Task: estimate the r2SCAN+rVV10 result for NaSbTeS (No. 160).
Answer: average Bader charge of Na 0.85 e, average Bader charge of Sb 0.97 e, average Bader charge of Te -0.71 e and average Bader charge of S -1.11 e